Calculated properties

formula & symmetry & case & functional & remark & substitution energy [eV] \\
\hline
Sr2Au4Ga3Ge & C222 & In substituting for Ga (4-fold site), 1 in 9 & MACE-MPA-0 (machine-learned potential) & - & 0.18 \\
BaYBSe4 & #11 & Cl_Se defect (site 1 of 3), 1 in every 16 substituted & DFT-HSE06 & - & -0.09 \\
Mn2Rh3Sb & #164 & Mn-site vanadium, 1 in every 12 substituted & MACE-MPA-0 (machine-learned potential) & - & 0.38 \\
6R-TaSe2 & #160 & Na_Ta defect (site 1 of 2), 1 in every 8 substituted & r2SCAN+SOC & doubtful: it includes the strain energy of another functional's geometry & 1.73 \\
LaRhSi & #198 & Ge_Si defect, 1 in every 8 substituted & vdW-DF2 & doubtful: it includes the strain energy of another functional's geometry & 0.22 \\
SrMgPt2Zn & #119 & La_Sr defect, 1 in every 5 substituted & PET-OMAD-S (machine-learned potential) & - & -0.72 \\
ordered ZrIn0.5Al0.5 & #123 & Si_Al defect, 1 in every 8 substituted & DFT-HSE06 & doubtful: it includes the strain energy of another functional's geometry & -0.27 \\
Nb2MoSe2Te4 & #156 & P_Se defect (site 1 of 2), 1 in every 8 substituted & DFT (LDA) & doubtful: it includes the strain energy of another functional's geometry & 1.04 \\
MgCdZnO3 & #12 & Y_Mg defect, 1 in every 6 substituted & DFT-PBEsol & - & -1.58 \\
CaMgSn6 & #123 & Y_Ca defect, 1 in every 4 substituted & DFT-HSE06 & - & -0.43 \\
B2 RuAl & #221 & Lu_Ru defect, 1 in every 16 substituted & OFR2 & - & 0.94 \\
CaPd4Ga6 & #187 & Ni_Pd defect (9-fold site), 1 in every 12 substituted & r2SCAN+rVV10 & - & 0.33 \\
CuMnZrS4 & #74 & Te_S defect (next to 1 Cu, 1 Mn and 2 Zr), 1 in every 16 substituted & DFT (LDA) & doubtful: it includes the strain energy of another functional's geometry & 1.72 \\
ordered Hg0.25Zn0.75S0.75Te0.25 & #156 & P_S defect (next to 3 Hg and 1 Zn), 1 in every 12 substituted & DFT (LDA) & doubtful: it includes the strain energy of another functional's geometry & 1.19 \\
ordered Ba0.5Ca0.5NiSi & #99 & Lu_Ba defect, 1 in every 4 substituted & DFT-PBEsol & - & -0.30 \\
ordered ScAs0.5Sb0.5 & #166 & Sn_Sb defect, 1 in every 7 substituted & DFT-PBEsol & - & 1.05 \\